Q: What does r²SCAN+rVV10 give for rhombohedral Sc₃CHS₂ (space group R3m)?
A: The theoretical density is 3.60 g/cm³, the formation energy ΔEcp relative to the most competing phases is 15 meV per atom and the E_coh is 5.70 eV per atom.

Q: What does DFT (r2SCAN) give for trigonal zinc aluminum silicide (ZnAl₂Si₂) (space group P3̄m1)?
A: The enthalpy of formation is 0.20 eV per atom.

Task: estimate the DFT (r2SCAN) result for tetragonal Hf₅Mo₂Co₈Al₅ intermetallic (space group I4/mmm).
Answer: theoretical density 9.79 g/cm³, formation energy ΔEcp relative to the most competing phases 83 meV per atom, E_coh 5.36 eV per atom and N(EF) 0.34 per eV per atom

Q: What does DFT (r2SCAN) give for monoclinic HfZr₃W₂Re₆ intermetallic (space group Cm)?
A: The mean atomic volume is 17.6 Å^3/atom.

Q: What does G₀W₀@r²SCAN give for triclinic Ba₃Si(BF₄)₄F₆ (space group P1)?
A: The calculated difference between the direct and fundamental G0W0 band gaps without excitonic effects is 0.00 eV.

Task: estimate the PET-MAD, harmonic, on a structure that the potential relaxed and DFT didn't result for MoNi2ZnP3 (space group Pm).
Answer: frequency of the softest zone-centre optic mode with a machine-learning interatomic potential (negative when imaginary) 20 1/cm, maximum phonon frequency at Γ from a machine-learned interatomic potential (no NAC) 402 1/cm, lowest vibrational wavenumber among modes that double the unit cell (machine-learned force field, negative when imaginary) -29 1/cm, imaginary soft-mode frequency from an ML potential (most negative value, 0 if none) -29 1/cm and highest phonon wavenumber calculated with a machine-learning force field 404 1/cm

Task: estimate the DFT (r2SCAN) result for the C15b MgCu₄Sn (331) surface.
Answer: E_surf 1.46 J/m^2

Task: estimate the r²SCAN+U result for monoclinic cobalt zirconium oxide (Co₃ZrO₅) (space group Pc).
Answer: total magnetic moment per atom 0.00 Bohr magnetons per atom